First-principles data

cubic Al1 Au1 Hf1 [F$\bar{4}$3m, #216] / DFT-LDA / ν (Hill average) 0.302 / longitudinal sound velocity v$_{l}$ (polycrystalline) 4.521 km/s / aggregate shear-wave velocity V$_{S}$ 2.409 km/s / elastic-constant Debye temperature T$_{D}$ 297.2 K
Sc2PdAg [Fm-3m] / PET-OMAD-S (machine-learned potential) / bulk modulus B 101 GPa
Pb3SnO6 [R-3] / DFT (PBEsol) / formation energy -1.20 eV atom⁻¹
tetragonal Ga2 La1 Lu2 [I4/mmm, #139] / DFT (PBEsol) / lowest optical-branch frequency at the BZ center (negative for an imaginary mode) 58.55 cm⁻¹
Sr2NF [R-3m] / DD-r²SCANH / calculated electronic band gap 3.21 eV
monoclinic Pt4 S1 Se4 Te3 [Cm, #8] / r²SCAN+D3(BJ) / formation energy -0.42 eV atom⁻¹
orthorhombic Ag1 Nb4 Pd1 [Cmmm, #65] / DFT-LDA / V/N 16.4 Å³/atom
rhombohedral Al1 As2 In3 N2 [R3m, #160] / r2SCAN meta-GGA / mean density of states in a window of roughly ±0.2 eV centred on E$_{F}$ 0.089 states/eV per atom